Simulation summary

According to AM05, LaRh2Si2N [I4/mmm] has a density of states within about 0.4 eV of the Fermi level of 0.408 states/eV per atom.
According to PET-MAD-S 1.6 (machine-learned potential), Mg3ZnSe2S2 [Cmm2] (1/1 superlattice) has a formation energy of -1.40 eV/atom.
At the HSE06 level, FeIr4ZnGa2 [P4/mmm] shows a theoretical band gap of 0.00 eV.
According to r²SCAN+rVV10, Mo2RhCo [I4/mmm] has a formation energy of 0.01 eV/atom.
At the PBEsol level, AlGaN2 [R3m] (2/2 superlattice) shows a shear modulus (Hill average) of 112.3 GPa, a Young's modulus (Hill average) of 282.7 GPa, a Poisson's ratio (Hill average) of 0.259, a Vickers hardness (empirical estimate) of 16.96 GPa, a longitudinal speed of sound in a polycrystal of 8.532 km/s and a transverse speed of sound in a polycrystal of 4.868 km/s.
At the MACE-MPA-0 (machine-learned potential) level, Ti4Ni3Pt3 [C2/m] (2/2 superlattice) shows a bulk modulus of 148 GPa.
At the RS-DDH level, BaHgO2 [R-3m] shows a median energy of the optical transitions of 9.246 eV.
According to rMS-RPBEl, Mo4Fe [I4/m] has a net magnetic moment of 0.47 μB/atom.
At the HSE06 level, AgGaSeS [P-4m2] (2/2 superlattice) shows a formation energy of -0.57 eV/atom.
According to HSE06, MgMnSe2 [P4/mmm] (1/1 superlattice) (remark: not the ground state) has a net magnetic moment of 1.25 μB/atom.
According to r2SCAN, Y2SnGe [C2/m] (4/4 superlattice) has a formation energy of -0.92 eV/atom.
At the r2SCAN level, Hf2Ni8AgHg [P-4m2] (1/1 superlattice) shows a density of 12.08 g/cm³, a mean distance to the nearest neighbour of 2.520 Å, a lattice constant a of 4.797 Å, a lattice constant c of 6.779 Å, a mean distance from Hg to its 16 nearest neighbours of 2.852 Å and a mean distance from Ag to its 16 nearest neighbours of 2.833 Å.
At the r2SCAN level, MnCo2Al4 [P4/mmm] (remark: not the ground state; doubtful) shows a net magnetic moment of 0.33 μB/atom.
At the PBEsol level, MnVRh2 [P4/mmm] (4 + 4 superlattice) shows a formation energy of -0.19 eV/atom.
At the r2SCAN level, FrCsPtH2 [I4mm] (1 + 1 superlattice) shows a formation energy of -0.37 eV/atom.
According to PBEsol+D3(BJ), AgCuAuI2Br2 [C2] (1 + 1 superlattice) has a density of states within about 0.4 eV of the Fermi level of 0.823 states/eV per atom.